Formula; System; Functional; Remark; Binding energy Eb of the ruthenium 3d5/2 level with respect to the Fermi energy after calibration to one experimental line [eV]; Ruthenium 3d5/2 core-electron binding energy shift (ΔCEBE) from the same level in the substrate [eV]; Initial-state Ru 3d5/2 chemical shift referenced to the substrate signal [eV]; Core-hole screening contribution to the Ru 3d5/2 BE shift relative to the substrate signal [eV]
pristine Ru(0001); "surface Ru atom (bonded to H and 9 Ru; level with the adsorbate-free surface's top heavy atom) beside intact adsorbed AlEt3, adsorbed at a surface density of 0.99 × 10¹⁴ per cm²"; r2SCAN ΔSCF on r2SCAN+rVV10 geometries; "its lab check passed, but had no case like this; partly dissociated, with a bond stretched by over 18%"; 279.68; -0.31; -0.27; -0.04